Relaxed structures from a DFT study of the reaction O-AlEt2* + H2O → O-AlEt(OH)* + C2H6 (co-reactant's ligand exchange; following O-H* + AlEt3 → O-AlEt2* + C2H6; the grafted Al is bonded to two O of the surface) on hydroxylated monoclinic HfO2(001), with 7.6 bridging OH per nm²

They can include metastable forms, forms that only their symmetry keeps from distorting, and reference structures, such as a clean host or a free molecule. Many lattices were held, and may come from another functional. Learned potentials proposed many of the starting structures, and made any amorphous part.

A slab (1 Al, 4 C, 25 H, 32 Hf and 72 O atoms), relaxed in r2SCAN+rVV10 with the first 36 atoms held:
134
Lattice="10.179 0 0 0 10.3684 0 0 0 27.5" pbc="T T F"
H 3.292 1.962 6
H 8.381 1.962 6.001
H 3.289 7.146 6
H 8.379 7.145 6
O 3.831 1.323 6.473
O 8.92 1.323 6.473
O 3.829 6.508 6.472
O 8.919 6.507 6.472
H 0.565 0.193 6.641
H 5.654 0.192 6.641
H 0.564 5.377 6.64
H 5.653 5.374 6.643
O 4.339 3.886 6.775
O 9.429 3.885 6.775
O 4.34 9.069 6.774
O 9.429 9.069 6.774
O 1.188 0.791 7.1
O 6.277 0.791 7.099
O 1.187 5.975 7.099
O 6.276 5.973 7.1
Hf 2.993 4.966 7.691
Hf 8.083 4.966 7.691
Hf 2.994 10.15 7.691
Hf 8.083 10.15 7.691
Hf 5.069 2.405 7.925
Hf 10.159 2.406 7.924
Hf 5.069 7.59 7.924
Hf 10.158 7.59 7.924
O 1.733 3.438 8.218
O 6.823 3.437 8.218
O 1.733 8.621 8.218
O 6.823 8.621 8.218
O 3.591 1.225 9.029
O 8.681 1.225 9.029
O 3.591 6.409 9.028
O 8.681 6.409 9.028
O 4.033 3.888 9.305
O 9.125 3.888 9.301
O 4.033 9.072 9.307
O 9.121 9.071 9.31
O 0.81 1.645 9.833
O 5.903 1.644 9.828
O 0.813 6.831 9.828
O 5.902 6.832 9.829
Hf 2.462 2.773 10.194
Hf 7.555 2.773 10.194
Hf 2.463 7.956 10.197
Hf 7.552 7.957 10.199
Hf 4.693 5.404 10.65
Hf 9.788 5.4 10.647
Hf 4.698 0.218 10.651
Hf 9.786 0.213 10.655
O 1.3 4.266 10.933
O 6.386 4.266 10.929
O 1.298 9.444 10.94
O 6.387 9.444 10.945
O 3.128 1.328 11.594
O 8.215 1.326 11.604
O 3.124 6.512 11.597
O 8.216 6.509 11.596
O 8.71 3.834 11.845
O 3.616 3.84 11.861
O 3.621 9.023 11.869
O 8.705 9.017 11.878
O 0.357 0.893 12.524
O 5.453 0.91 12.519
O 0.352 6.081 12.527
O 5.448 6.097 12.518
Hf 2.051 4.949 12.808
Hf 7.153 4.969 12.785
Hf 2.054 10.129 12.812
Hf 7.141 10.132 12.816
Hf 4.267 2.392 13.256
Hf 9.372 2.394 13.256
Hf 4.282 7.585 13.272
Hf 9.373 7.572 13.286
O 0.858 3.493 13.596
O 5.935 3.528 13.597
O 0.856 8.688 13.617
O 5.949 8.695 13.625
O 2.706 1.279 14.158
O 7.782 1.281 14.194
O 2.699 6.467 14.165
O 7.781 6.465 14.177
O 3.16 3.945 14.422
O 8.262 3.959 14.373
O 3.168 9.133 14.431
O 8.268 9.14 14.446
O 5.008 1.75 15.224
O 10.077 1.746 15.23
O 4.991 6.94 15.256
O 10.07 6.944 15.264
Hf 6.748 2.822 15.444
Hf 1.663 2.767 15.528
Hf 1.661 7.946 15.532
Hf 6.763 7.938 15.539
Hf 3.743 0.222 15.784
Hf 8.846 0.21 15.79
Hf 3.72 5.405 15.78
Hf 8.803 5.361 15.807
O 0.48 4.418 16.283
O 5.534 4.403 16.294
O 0.465 9.594 16.313
O 5.557 9.562 16.328
O 2.38 1.293 16.688
O 2.383 6.491 16.716
O 7.491 6.505 16.734
O 7.485 1.338 16.773
H 1.092 5.018 16.759
H 6.169 4.976 16.772
H 1.085 10.199 16.777
O 7.975 3.801 16.893
H 6.142 10.104 16.888
O 2.894 3.85 16.971
O 2.892 9.045 16.98
O 7.985 9.071 17.007
H 3.386 3.23 17.518
H 3.406 8.399 17.472
H 8.489 8.415 17.496
H 4.955 2.012 17.872
H 0.361 1.821 18.041
Al 8.006 2.491 18.128
C 9.776 1.961 18.82
C 5.232 1.793 18.915
H 5.436 0.716 18.961
H 9.405 10.194 19.173
C 6.452 2.618 19.353
H 10.167 2.813 19.4
H 6.156 3.674 19.436
H 4.334 1.97 19.522
C 9.746 0.714 19.719
H 0.549 0.472 20.14
H 6.725 2.322 20.375
H 9.055 0.841 20.559

A slab (1 Al, 4 C, 25 H, 32 Hf and 72 O atoms), relaxed in r2SCAN+rVV10 with the first 36 atoms held:
134
Lattice="10.179 0 0 0 10.3684 0 0 0 27.5" pbc="T T F"
H 3.292 1.962 6
H 8.381 1.962 6.001
H 3.289 7.146 6
H 8.379 7.145 6
O 3.831 1.323 6.473
O 8.92 1.323 6.473
O 3.829 6.508 6.472
O 8.919 6.507 6.472
H 0.565 0.193 6.641
H 5.654 0.192 6.641
H 0.564 5.377 6.64
H 5.653 5.374 6.643
O 4.339 3.886 6.775
O 9.429 3.885 6.775
O 4.34 9.069 6.774
O 9.429 9.069 6.774
O 1.188 0.791 7.1
O 6.277 0.791 7.099
O 1.187 5.975 7.099
O 6.276 5.973 7.1
Hf 2.993 4.966 7.691
Hf 8.083 4.966 7.691
Hf 2.994 10.15 7.691
Hf 8.083 10.15 7.691
Hf 5.069 2.405 7.925
Hf 10.159 2.406 7.924
Hf 5.069 7.59 7.924
Hf 10.158 7.59 7.924
O 1.733 3.438 8.218
O 6.823 3.437 8.218
O 1.733 8.621 8.218
O 6.823 8.621 8.218
O 3.591 1.225 9.029
O 8.681 1.225 9.029
O 3.591 6.409 9.028
O 8.681 6.409 9.028
O 4.033 3.888 9.304
O 9.125 3.887 9.301
O 4.034 9.072 9.306
O 9.121 9.071 9.311
O 0.81 1.645 9.833
O 5.903 1.645 9.83
O 0.812 6.831 9.828
O 5.9 6.833 9.83
Hf 2.463 2.772 10.193
Hf 7.555 2.774 10.195
Hf 2.464 7.956 10.196
Hf 7.551 7.958 10.2
Hf 4.693 5.404 10.649
Hf 9.787 5.401 10.647
Hf 4.699 0.217 10.651
Hf 9.785 0.214 10.655
O 1.299 4.266 10.931
O 6.388 4.269 10.927
O 1.297 9.444 10.937
O 6.388 9.446 10.947
O 3.128 1.327 11.593
O 8.213 1.326 11.606
O 3.124 6.512 11.594
O 8.214 6.51 11.597
O 8.71 3.834 11.847
O 3.616 3.839 11.858
O 3.622 9.023 11.866
O 8.704 9.018 11.881
O 0.356 0.894 12.523
O 5.451 0.904 12.523
O 0.351 6.081 12.526
O 5.446 6.094 12.521
Hf 2.05 4.948 12.803
Hf 7.152 4.969 12.787
Hf 2.051 10.127 12.808
Hf 7.144 10.134 12.82
Hf 4.267 2.392 13.253
Hf 9.372 2.393 13.259
Hf 4.284 7.588 13.27
Hf 9.369 7.57 13.287
O 0.859 3.493 13.596
O 5.939 3.519 13.587
O 0.854 8.683 13.612
O 5.954 8.695 13.626
O 2.703 1.277 14.154
O 7.783 1.282 14.201
O 2.702 6.466 14.159
O 7.777 6.466 14.18
O 3.162 3.945 14.416
O 8.261 3.961 14.379
O 3.164 9.13 14.421
O 8.272 9.147 14.455
O 10.081 1.744 15.229
O 5.002 1.757 15.228
O 10.068 6.934 15.261
O 4.984 6.957 15.259
Hf 6.741 2.825 15.449
Hf 1.67 2.766 15.527
Hf 1.659 7.94 15.522
Hf 6.764 7.941 15.543
Hf 3.744 0.218 15.772
Hf 8.843 0.219 15.804
Hf 3.721 5.409 15.77
Hf 8.803 5.355 15.813
O 0.485 4.416 16.284
O 5.554 4.435 16.259
O 0.462 9.578 16.302
O 5.557 9.572 16.332
O 2.409 1.304 16.69
H 1.102 5.036 16.732
H 6.184 5.028 16.722
O 2.374 6.485 16.709
O 7.48 6.495 16.734
O 7.44 1.329 16.774
H 1.075 10.153 16.804
O 7.986 3.783 16.904
H 6.152 10.132 16.864
O 2.908 3.854 16.96
O 2.887 9.042 16.969
O 7.986 9.07 17.012
H 3.41 3.237 17.502
H 3.395 8.403 17.476
H 8.495 8.423 17.509
H 0.372 1.499 17.878
Al 8.066 2.447 18.111
H 4.991 1.904 18.38
C 9.846 1.793 18.667
H 5.052 3.638 18.718
H 0.624 3.738 18.988
C 5.259 2.651 19.146
H 9.69 0.876 19.258
C 6.732 2.537 19.56
C 0.388 2.83 19.552
H 1.333 2.451 19.956
H 4.56 2.504 19.977
H 6.868 1.617 20.149
H 6.966 3.349 20.262
H 9.947 3.128 20.404

A slab (1 Al, 4 C, 25 H, 32 Hf and 72 O atoms), relaxed in r2SCAN+rVV10 with the first 36 atoms held:
134
Lattice="10.179 0 0 0 10.3684 0 0 0 27.5" pbc="T T F"
H 3.292 1.962 6
H 8.381 1.962 6.001
H 3.289 7.146 6
H 8.379 7.145 6
O 3.831 1.323 6.473
O 8.92 1.323 6.473
O 3.829 6.508 6.472
O 8.919 6.507 6.472
H 0.565 0.193 6.641
H 5.654 0.192 6.641
H 0.564 5.377 6.64
H 5.653 5.374 6.643
O 4.339 3.886 6.775
O 9.429 3.885 6.775
O 4.34 9.069 6.774
O 9.429 9.069 6.774
O 1.188 0.791 7.1
O 6.277 0.791 7.099
O 1.187 5.975 7.099
O 6.276 5.973 7.1
Hf 2.993 4.966 7.691
Hf 8.083 4.966 7.691
Hf 2.994 10.15 7.691
Hf 8.083 10.15 7.691
Hf 5.069 2.405 7.925
Hf 10.159 2.406 7.924
Hf 5.069 7.59 7.924
Hf 10.158 7.59 7.924
O 1.733 3.438 8.218
O 6.823 3.437 8.218
O 1.733 8.621 8.218
O 6.823 8.621 8.218
O 3.591 1.225 9.029
O 8.681 1.225 9.029
O 3.591 6.409 9.028
O 8.681 6.409 9.028
O 4.033 3.887 9.305
O 9.125 3.887 9.3
O 4.034 9.072 9.307
O 9.121 9.071 9.311
O 0.81 1.646 9.833
O 5.904 1.644 9.829
O 0.813 6.832 9.828
O 5.901 6.832 9.829
Hf 2.462 2.772 10.194
Hf 7.555 2.773 10.194
Hf 2.464 7.956 10.196
Hf 7.551 7.958 10.199
Hf 4.693 5.404 10.65
Hf 9.789 5.4 10.646
Hf 4.7 0.217 10.652
Hf 9.785 0.214 10.655
O 1.3 4.267 10.932
O 6.386 4.266 10.928
O 1.298 9.445 10.937
O 6.387 9.445 10.948
O 3.129 1.328 11.594
O 8.213 1.326 11.607
O 3.124 6.512 11.595
O 8.216 6.51 11.596
O 8.712 3.833 11.843
O 3.616 3.84 11.861
O 3.623 9.023 11.866
O 8.704 9.019 11.881
O 0.356 0.893 12.524
O 5.452 0.908 12.523
O 0.352 6.08 12.526
O 5.449 6.097 12.518
Hf 2.051 4.948 12.807
Hf 7.153 4.97 12.784
Hf 2.053 10.128 12.809
Hf 7.144 10.134 12.821
Hf 4.267 2.393 13.256
Hf 9.373 2.394 13.259
Hf 4.285 7.587 13.271
Hf 9.371 7.572 13.285
O 0.861 3.491 13.597
O 5.934 3.527 13.594
O 0.857 8.684 13.611
O 5.952 8.697 13.628
O 2.702 1.277 14.157
O 7.785 1.284 14.201
O 2.704 6.465 14.161
O 7.779 6.469 14.176
O 3.162 3.945 14.423
O 8.262 3.963 14.367
O 3.166 9.129 14.423
O 8.272 9.148 14.455
O 10.08 1.748 15.236
O 5.004 1.754 15.229
O 4.991 6.946 15.259
O 10.071 6.94 15.257
Hf 6.745 2.827 15.445
Hf 1.669 2.768 15.532
Hf 1.661 7.941 15.521
Hf 6.766 7.94 15.544
Hf 3.743 0.218 15.773
Hf 8.841 0.22 15.806
Hf 3.725 5.407 15.779
Hf 8.807 5.359 15.803
O 0.492 4.424 16.278
O 5.544 4.41 16.291
O 0.462 9.582 16.301
O 5.553 9.566 16.334
O 2.414 1.31 16.697
H 1.106 5.047 16.725
O 2.376 6.485 16.71
O 7.492 6.5 16.732
O 7.443 1.333 16.777
H 6.176 4.991 16.764
H 1.076 10.156 16.805
O 8.001 3.787 16.879
H 6.148 10.121 16.872
O 2.904 3.858 16.975
O 2.884 9.043 16.97
O 7.985 9.073 17.013
H 3.413 3.226 17.49
H 3.388 8.407 17.484
H 8.488 8.423 17.512
H 0.272 1.492 17.934
Al 8.015 2.478 18.118
C 9.769 1.816 18.737
H 5.595 2.64 18.889
H 0.585 3.748 19.012
H 6.545 5.01 19.117
H 9.602 0.911 19.341
C 6.557 2.834 19.396
C 0.352 2.847 19.589
C 6.553 4.275 19.931
H 1.303 2.457 19.97
H 6.573 2.13 20.238
H 9.937 3.16 20.455
H 7.451 4.482 20.523
H 5.692 4.492 20.572

A slab (1 Al, 4 C, 25 H, 32 Hf and 72 O atoms), relaxed in r2SCAN+rVV10 with the first 36 atoms held:
134
Lattice="10.179 0 0 0 10.3684 0 0 0 27.5" pbc="T T F"
H 3.292 1.962 6
H 8.381 1.962 6.001
H 3.289 7.146 6
H 8.379 7.145 6
O 3.831 1.323 6.473
O 8.92 1.324 6.473
O 3.829 6.508 6.472
O 8.919 6.507 6.472
H 0.565 0.193 6.641
H 5.654 0.192 6.641
H 0.564 5.377 6.64
H 5.653 5.374 6.643
O 4.339 3.886 6.775
O 9.429 3.885 6.775
O 4.34 9.07 6.774
O 9.429 9.07 6.774
O 1.188 0.791 7.1
O 6.277 0.791 7.099
O 1.187 5.975 7.099
O 6.276 5.973 7.1
Hf 2.993 4.966 7.691
Hf 8.083 4.966 7.691
Hf 2.994 10.15 7.691
Hf 8.083 10.15 7.691
Hf 5.069 2.406 7.925
Hf 10.158 2.406 7.924
Hf 5.069 7.59 7.924
Hf 10.158 7.59 7.924
O 1.733 3.438 8.218
O 6.823 3.437 8.218
O 1.733 8.621 8.218
O 6.823 8.621 8.218
O 3.591 1.225 9.029
O 8.681 1.225 9.029
O 3.592 6.409 9.028
O 8.681 6.409 9.028
O 4.034 3.887 9.307
O 9.121 3.887 9.31
O 4.033 9.072 9.305
O 9.125 9.072 9.3
O 0.813 1.648 9.829
O 5.901 1.648 9.829
O 0.81 6.83 9.833
O 5.904 6.829 9.829
Hf 2.464 2.772 10.197
Hf 7.551 2.773 10.199
Hf 2.463 7.956 10.193
Hf 7.555 7.957 10.194
Hf 4.692 0.22 10.65
Hf 9.789 0.216 10.646
Hf 4.7 5.402 10.651
Hf 9.786 5.397 10.655
O 1.299 4.261 10.939
O 6.388 4.26 10.946
O 1.3 9.45 10.931
O 6.386 9.451 10.927
O 3.123 1.328 11.596
O 8.216 1.325 11.597
O 3.128 6.511 11.594
O 8.215 6.51 11.604
O 8.71 9.018 11.844
O 3.623 3.839 11.869
O 8.705 3.833 11.88
O 3.617 9.024 11.86
O 0.352 0.895 12.527
O 5.448 0.912 12.519
O 0.356 6.075 12.525
O 5.453 6.092 12.52
Hf 2.054 4.943 12.812
Hf 7.144 4.948 12.818
Hf 2.052 10.132 12.807
Hf 7.153 10.155 12.784
Hf 4.285 2.403 13.273
Hf 9.373 2.386 13.287
Hf 4.267 7.575 13.254
Hf 9.372 7.578 13.256
O 0.86 3.496 13.612
O 5.955 3.508 13.625
O 0.86 8.676 13.596
O 5.935 8.71 13.592
O 2.704 1.281 14.163
O 7.78 1.282 14.179
O 2.703 6.462 14.158
O 7.784 6.466 14.195
O 3.169 3.949 14.429
O 3.161 9.13 14.421
O 8.261 9.145 14.371
O 8.272 3.96 14.452
O 5.002 6.937 15.221
O 10.076 6.933 15.233
O 4.991 1.761 15.26
O 10.071 1.752 15.261
Hf 6.746 8.006 15.44
Hf 1.663 2.754 15.525
Hf 6.766 2.754 15.543
Hf 1.665 7.95 15.528
Hf 3.726 0.218 15.779
Hf 8.804 0.171 15.808
Hf 3.741 5.406 15.784
Hf 8.846 5.398 15.798
O 0.468 4.399 16.297
O 5.557 4.383 16.326
O 0.485 9.603 16.285
O 5.545 9.594 16.289
O 2.38 1.298 16.713
O 7.489 1.313 16.736
O 2.382 6.48 16.693
H 1.102 10.224 16.729
H 1.085 4.994 16.774
O 7.45 6.51 16.765
H 6.179 10.177 16.758
H 6.148 4.948 16.858
O 7.991 8.965 16.89
O 2.891 3.855 16.975
O 7.99 3.886 17.012
O 2.901 9.033 16.966
H 3.403 3.213 17.475
H 8.496 3.232 17.503
H 3.379 8.419 17.533
H 4.959 7.291 17.883
H 0.252 6.631 17.976
Al 8.003 7.645 18.117
C 9.748 6.99 18.762
C 5.23 7.055 18.924
H 5.399 5.972 18.96
H 0.622 8.895 19.002
H 9.55 6.102 19.383
C 6.477 7.838 19.367
H 4.342 7.256 19.536
H 6.216 8.903 19.455
C 0.342 8.023 19.602
H 1.267 7.614 20.025
H 6.744 7.526 20.384
H 9.917 8.387 20.441

A slab (1 Al, 4 C, 27 H, 32 Hf and 73 O atoms), relaxed in r2SCAN+rVV10 with the first 36 atoms held:
137
Lattice="10.179 0 0 0 10.3684 0 0 0 27.5" pbc="T T F"
H 3.292 1.962 6
H 8.381 1.962 6.001
H 3.289 7.146 6
H 8.379 7.145 6
O 3.831 1.323 6.473
O 8.92 1.324 6.473
O 3.829 6.508 6.472
O 8.919 6.507 6.472
H 0.565 0.193 6.641
H 5.654 0.192 6.641
H 0.564 5.377 6.64
H 5.653 5.374 6.643
O 4.339 3.886 6.775
O 9.429 3.885 6.775
O 4.34 9.07 6.774
O 9.429 9.07 6.774
O 1.188 0.791 7.1
O 6.277 0.791 7.099
O 1.187 5.975 7.099
O 6.276 5.973 7.1
Hf 2.993 4.966 7.691
Hf 8.083 4.966 7.691
Hf 2.994 10.15 7.691
Hf 8.083 10.15 7.691
Hf 5.069 2.406 7.925
Hf 10.158 2.406 7.924
Hf 5.069 7.59 7.924
Hf 10.158 7.59 7.924
O 1.733 3.438 8.218
O 6.823 3.437 8.218
O 1.733 8.621 8.218
O 6.823 8.621 8.218
O 3.591 1.225 9.029
O 8.681 1.225 9.029
O 3.592 6.409 9.028
O 8.681 6.409 9.028
O 4.037 3.888 9.31
O 9.119 3.887 9.316
O 4.035 9.07 9.302
O 9.123 9.068 9.3
O 0.814 1.649 9.821
O 5.903 1.647 9.827
O 0.809 6.83 9.832
O 5.907 6.824 9.831
Hf 2.463 2.773 10.194
Hf 7.547 2.779 10.204
Hf 2.466 7.95 10.189
Hf 7.556 7.957 10.197
Hf 4.693 0.218 10.644
Hf 9.786 0.219 10.64
Hf 4.709 5.398 10.66
Hf 9.785 5.399 10.658
O 1.303 4.271 10.928
O 1.3 9.448 10.917
O 6.383 9.444 10.931
O 6.39 4.257 10.968
O 3.13 1.328 11.585
O 8.211 1.329 11.599
O 3.133 6.508 11.601
O 8.209 6.513 11.628
O 8.707 9.021 11.847
O 3.625 3.839 11.87
O 8.705 3.845 11.893
O 3.615 9.017 11.855
O 0.359 0.907 12.491
O 5.454 0.915 12.509
O 0.362 6.083 12.518
O 5.461 6.093 12.534
Hf 2.05 4.939 12.806
Hf 2.046 10.134 12.779
Hf 7.15 10.147 12.787
Hf 7.162 4.954 12.856
Hf 4.305 2.405 13.262
Hf 9.362 2.38 13.282
Hf 4.261 7.565 13.258
Hf 9.358 7.565 13.267
O 0.873 3.473 13.567
O 5.961 3.52 13.634
O 0.835 8.701 13.585
O 5.915 8.715 13.604
O 2.728 1.269 14.132
O 7.761 1.278 14.176
O 2.684 6.462 14.171
O 7.766 6.462 14.262
O 3.177 3.949 14.434
O 3.147 9.127 14.404
O 8.249 9.129 14.38
O 8.29 3.964 14.504
O 10.121 1.646 15.162
O 5.001 1.755 15.248
O 4.972 6.928 15.243
O 10.087 6.926 15.185
Hf 6.73 7.997 15.444
Hf 1.681 2.694 15.451
Hf 6.759 2.799 15.549
Hf 1.642 7.986 15.489
Hf 3.729 0.216 15.757
Hf 8.784 0.196 15.79
Hf 3.667 5.416 15.808
Hf 8.873 5.445 15.931
O 0.384 4.16 16.191
O 5.472 4.373 16.337
O 0.432 9.559 16.325
O 5.492 9.567 16.302
O 2.398 1.291 16.7
O 7.553 1.403 16.738
O 2.29 6.509 16.717
H 6.139 10.098 16.804
H 1.054 10.155 16.791
O 7.507 6.629 16.888
O 7.869 9.08 16.896
O 2.789 3.868 16.994
H 0.808 4.377 17.034
H 6.043 4.86 16.955
O 2.873 9.043 16.955
O 7.868 3.957 17.082
H 3.325 3.215 17.456
H 0.874 6.197 17.52
H 3.396 8.407 17.454
H 8.34 3.263 17.553
H 4.781 6.997 17.75
O 10.11 5.965 17.793
Al 7.744 7.899 18.223
H 9.807 6.687 18.385
C 4.993 6.894 18.825
H 5.33 5.862 18.979
H 0.146 8.282 18.974
H 5.621 8.918 19.242
H 8.939 10.347 19.198
H 4.033 6.997 19.347
C 6.056 7.907 19.266
C 9.323 8.193 19.421
C 8.981 9.589 19.989
H 9.414 7.491 20.26
H 6.289 7.73 20.325
H 8.008 9.6 20.491
H 9.725 9.923 20.719

A slab (1 Al, 4 C, 27 H, 32 Hf and 73 O atoms), relaxed in r2SCAN+rVV10 with the first 36 atoms held:
137
Lattice="10.179 0 0 0 10.3684 0 0 0 27.5" pbc="T T F"
H 3.292 1.962 6
H 8.381 1.962 6.001
H 3.289 7.146 6
H 8.379 7.145 6
O 3.831 1.323 6.473
O 8.92 1.324 6.473
O 3.829 6.508 6.472
O 8.919 6.507 6.472
H 0.565 0.193 6.641
H 5.654 0.192 6.641
H 0.564 5.377 6.64
H 5.653 5.374 6.643
O 4.339 3.886 6.775
O 9.429 3.885 6.775
O 4.34 9.07 6.774
O 9.429 9.07 6.774
O 1.188 0.791 7.1
O 6.277 0.791 7.099
O 1.187 5.975 7.099
O 6.276 5.973 7.1
Hf 2.993 4.966 7.691
Hf 8.083 4.966 7.691
Hf 2.994 10.15 7.691
Hf 8.083 10.15 7.691
Hf 5.069 2.406 7.925
Hf 10.158 2.406 7.924
Hf 5.069 7.59 7.924
Hf 10.158 7.59 7.924
O 1.733 3.438 8.218
O 6.823 3.437 8.218
O 1.733 8.621 8.218
O 6.823 8.621 8.218
O 3.591 1.225 9.029
O 8.681 1.225 9.029
O 3.592 6.409 9.028
O 8.681 6.409 9.028
O 4.037 3.889 9.307
O 9.119 3.886 9.312
O 4.035 9.071 9.301
O 9.124 9.071 9.3
O 0.811 1.651 9.828
O 5.899 1.651 9.831
O 0.809 6.83 9.832
O 5.904 6.83 9.835
Hf 2.465 2.771 10.193
Hf 7.549 2.777 10.202
Hf 2.464 7.954 10.189
Hf 7.556 7.959 10.196
Hf 4.694 0.217 10.647
Hf 9.786 0.218 10.645
Hf 4.708 5.397 10.657
Hf 9.785 5.398 10.652
O 1.3 4.263 10.928
O 1.302 9.456 10.918
O 6.388 9.452 10.926
O 6.395 4.263 10.959
O 3.127 1.328 11.591
O 8.211 1.329 11.598
O 3.133 6.508 11.594
O 8.21 6.51 11.617
O 3.616 9.019 11.85
O 8.707 9.021 11.844
O 3.624 3.836 11.864
O 8.709 3.838 11.886
O 0.346 0.894 12.522
O 5.447 0.904 12.521
O 0.359 6.073 12.512
O 5.453 6.079 12.539
Hf 2.047 4.932 12.801
Hf 7.161 4.951 12.847
Hf 2.047 10.134 12.79
Hf 7.157 10.154 12.787
Hf 4.262 7.57 13.243
Hf 4.292 2.402 13.265
Hf 9.363 2.392 13.287
Hf 9.367 7.566 13.257
O 0.875 3.465 13.588
O 5.971 3.497 13.622
O 0.859 8.675 13.572
O 5.931 8.701 13.584
O 2.712 1.273 14.151
O 7.784 1.283 14.179
O 2.694 6.453 14.155
O 7.777 6.474 14.237
O 3.172 3.943 14.419
O 3.16 9.126 14.4
O 8.253 9.151 14.381
O 8.293 3.97 14.479
O 10.097 6.915 15.165
O 4.957 6.96 15.241
O 10.079 1.718 15.255
O 4.986 1.769 15.255
Hf 6.714 8.006 15.442
Hf 1.671 2.724 15.499
Hf 6.772 2.761 15.536
Hf 1.673 7.939 15.486
Hf 3.74 0.21 15.758
Hf 8.812 0.165 15.815
Hf 3.713 5.396 15.776
Hf 8.864 5.44 15.895
O 0.477 4.342 16.235
O 5.533 4.396 16.304
O 0.503 9.563 16.266
O 5.573 9.622 16.288
O 2.388 1.269 16.704
O 7.424 1.253 16.71
O 2.34 6.465 16.709
H 1.121 10.191 16.702
H 6.211 10.281 16.663
H 1.076 4.905 16.763
H 6.137 5.017 16.765
O 7.287 6.496 16.792
O 8.055 8.899 16.896
O 2.935 9.008 16.947
O 2.882 3.834 16.97
O 7.964 3.852 17.013
H 3.425 3.187 17.428
H 3.474 8.372 17.426
H 8.454 3.238 17.568
O 9.57 6.42 17.801
H 0.036 1.272 18.015
H 0.328 6.558 17.979
Al 8.17 7.522 18.005
H 8.814 0.48 18.794
H 0.65 9.334 18.933
C 9.815 0.886 18.965
H 5.342 7.377 19.094
H 5.773 9.086 19.062
H 9.701 1.758 19.616
C 5.902 8.157 19.628
C 0.579 10.224 19.567
H 1.592 0.253 19.667
C 7.389 7.784 19.768
H 7.909 8.569 20.331
H 7.489 6.874 20.374
H 5.404 8.295 20.595
H 0.236 9.907 20.555

A slab (1 Al, 4 C, 27 H, 32 Hf and 73 O atoms), relaxed in r2SCAN+rVV10 with the first 36 atoms held:
137
Lattice="10.179 0 0 0 10.3684 0 0 0 27.5" pbc="T T F"
H 3.292 1.962 6
H 8.381 1.962 6.001
H 3.289 7.146 6
H 8.379 7.145 6
O 3.831 1.323 6.473
O 8.92 1.324 6.473
O 3.829 6.508 6.472
O 8.919 6.507 6.472
H 0.565 0.193 6.641
H 5.654 0.192 6.641
H 0.564 5.377 6.64
H 5.653 5.374 6.643
O 4.339 3.886 6.775
O 9.429 3.885 6.775
O 4.34 9.07 6.774
O 9.429 9.07 6.774
O 1.188 0.791 7.1
O 6.277 0.791 7.099
O 1.187 5.975 7.099
O 6.276 5.973 7.1
Hf 2.993 4.966 7.691
Hf 8.083 4.966 7.691
Hf 2.994 10.15 7.691
Hf 8.083 10.15 7.691
Hf 5.069 2.406 7.925
Hf 10.158 2.406 7.924
Hf 5.069 7.59 7.924
Hf 10.158 7.59 7.924
O 1.733 3.438 8.218
O 6.823 3.437 8.218
O 1.733 8.621 8.218
O 6.823 8.621 8.218
O 3.591 1.225 9.029
O 8.681 1.225 9.029
O 3.592 6.409 9.028
O 8.681 6.409 9.028
O 4.033 3.886 9.304
O 9.122 3.886 9.306
O 4.031 9.071 9.309
O 9.128 9.073 9.302
O 0.813 1.648 9.833
O 5.899 1.65 9.83
O 0.809 6.832 9.833
O 5.903 6.832 9.826
Hf 2.465 2.774 10.197
Hf 7.554 2.77 10.195
Hf 2.458 7.961 10.198
Hf 7.555 7.957 10.191
Hf 4.693 0.22 10.65
Hf 4.695 5.404 10.646
Hf 9.797 0.213 10.654
Hf 9.785 5.397 10.65
O 1.296 4.261 10.936
O 6.388 4.264 10.93
O 1.306 9.453 10.945
O 6.393 9.46 10.916
O 3.122 1.33 11.605
O 8.219 1.323 11.602
O 3.122 6.515 11.596
O 8.217 6.511 11.597
O 8.716 9.017 11.845
O 3.618 3.841 11.859
O 8.701 3.83 11.869
O 3.618 9.03 11.875
O 0.353 0.889 12.544
O 5.449 0.907 12.514
O 0.355 6.075 12.521
O 5.447 6.092 12.506
Hf 2.053 4.944 12.808
Hf 7.139 4.952 12.796
Hf 2.069 10.14 12.836
Hf 7.148 10.146 12.78
Hf 4.274 2.394 13.267
Hf 9.36 2.38 13.281
Hf 4.258 7.572 13.257
Hf 9.393 7.585 13.251
O 0.839 3.5 13.608
O 5.943 3.521 13.61
O 0.888 8.668 13.599
O 5.96 8.667 13.552
O 2.7 1.293 14.188
O 7.755 1.277 14.187
O 2.694 6.466 14.162
O 7.811 6.454 14.175
O 3.154 3.951 14.412
O 8.26 3.96 14.43
O 8.272 9.147 14.373
O 3.186 9.15 14.475
O 4.988 1.768 15.215
O 5.028 6.875 15.185
O 10.086 6.941 15.236
O 10.007 1.782 15.275
Hf 6.761 7.955 15.394
Hf 1.631 2.752 15.517
Hf 6.752 2.775 15.507
Hf 1.67 7.979 15.544
Hf 8.753 0.182 15.819
Hf 3.734 5.391 15.771
Hf 8.868 5.387 15.774
Hf 3.729 0.272 15.884
O 5.514 9.458 16.186
O 0.482 4.421 16.313
O 5.556 4.372 16.331
O 0.439 9.621 16.259
H 1.062 10.303 16.625
O 2.215 1.255 16.696
O 2.399 6.485 16.695
O 7.39 1.315 16.765
H 1.107 5.033 16.762
O 7.493 6.498 16.762
H 6.132 9.903 16.788
H 6.152 4.937 16.857
O 7.938 8.979 16.893
O 2.914 3.807 16.95
O 8.005 3.874 16.985
O 2.866 9.053 17.038
H 3.466 3.172 17.42
H 8.522 3.215 17.457
H 3.378 8.377 17.495
H 5.782 1.2 17.721
O 4.799 1.136 17.826
H 4.948 7.185 17.88
H 0.303 6.798 18.055
Al 7.996 7.657 18.107
H 4.61 0.737 18.683
C 9.76 7.137 18.813
C 5.234 6.983 18.923
H 5.457 5.91 18.979
H 0.483 9.124 18.987
C 6.448 7.829 19.342
H 6.146 8.888 19.394
H 9.618 6.263 19.468
H 4.339 7.15 19.535
C 0.245 8.266 19.624
H 1.182 7.949 20.096
H 6.723 7.568 20.372
H 9.767 8.625 20.425
